First-principles data

compound, symmetry, theory, result, measured
half-Heusler ZrCoSb, F-43m, optB86b-vdW, volume 18.5 Å^3/atom, -
zinc aluminate spinel, Fd-3m, optB86b-vdW, a-axis lattice constant 8.127 Å, "a = 8.085 Å (gahnite, spinel, 299 K, X-ray diffraction)"